Simulation summary

Task: estimate the vdW-DF-cx result for Sr4LiAg3Te4F4 in I-42m (remark: doubtful: it includes the strain energy of another functional's geometry).
Answer: ΔH_mix relative to SrLiTeF (P4/nmm) and SrAgTeF (P4/nmm) -2.774 meV per atom